First-principles data

Q: What does r²SCAN give for lanthanum rhodium platinum arsenide (La<sub>2</sub>Rh<sub>4</sub>PtAs<sub>3</sub>) (P-4m2)?
A: The unscreened plasma energy of free electrons is 3.40 eV, the least unscreened plasma energy over polarisations is 2.62 eV, the lowest plasmon is 14.14 eV, the sunlight absorbed by an opaque piece is 45 %, the daylight through a 10 nm film is 27 % and the width of hyperbolic range is 0.00 eV.